vdW-DF2 gives WMoIrCu (space group Pmm2, #25) (remark: doubtful: it includes the strain energy of another functional's geometry) a ΔH_f of 0.07 eV atom⁻¹.
WC gives U2NiZnSn2 (space group P-6m2) a mean density of states in a window of roughly ±0.2 eV centred on E_F of 1.428 states/eV per atom, a spin polarization around the Fermi energy of 34.19 % and a maximum local spin moment of 1.901 μ_B.
DFT-r2SCAN gives VMo2Mn6Si3 (space group C2/m, #12) an average distance from the V site to its 8 nearest neighbors of 2.461 Å.
DFT-HSE06 predicts that Sc2PAlO6 (space group R3, #146) has a theoretical band-gap energy of 4.19 eV.
EAM (force field) gives Ni2CuAl (space group P2/m, #10) (remark: doubtful: it relaxed to a cell whose proportions differ from the given one's by over 8%) a shear modulus (VRH average) of 36.94 GPa, an E_VRH of 94.63 GPa, a Hill-averaged Poisson ratio of 0.281, a longitudinal acoustic velocity (polycrystalline average) of 4.159 km/s, a polycrystalline shear wave velocity of 2.296 km/s and a Θ_D (elastic) of 329.8 K.
TASK predicts that BaCdGeS4 (space group P2_1/m, #11) (remark: doubtful) has a CBM effective mass of 0.72 m_0.
WC gives Cu3NiSe2S2 (space group Cmm2, #35) (remark: doubtful: it includes the strain energy of another functional's geometry) a ΔH_f of -0.15 eV atom⁻¹.
DFT-HSE06 predicts that BaPb2Te3 (space group P-3m1) has an incompressibility of 38 GPa.